DFT results

With r2SCAN, we obtain for Ir₂Ta (Immm) (NM calculation) a density of 20.44 g/cm³, a cohesive energy of 7.89 eV/atom and a states at Fermi level of 0.807 per eV per atom.